CrRh4 (I4/m), -1% biaxial strain in the (001) plane
functional: MACE-MPA-0 (machine-learned potential)
volume: 13.7 Å³ per atom

TiNbPd8 (P4/m), at 4 GPa
functional: r2SCAN
volume: 14.8 Å³ per atom

Mn2SeTe (P3m1), on the lattice of Cd2SeTe
functional: HSE06
elastic constant C44: 13.60 GPa
largest spin moment on one atom: 4.725 μB
Poisson's ratio (Hill average): 0.293
longitudinal speed of sound in a polycrystal: 3.564 km/s
transverse speed of sound in a polycrystal: 1.927 km/s
elastic Debye temperature: 201.5 K

InAl2Sb3 (#44), under +1.5% shear between [010] and [100]
functional: mBJ
remark: doubtful
electron effective mass: 0.09 electron masses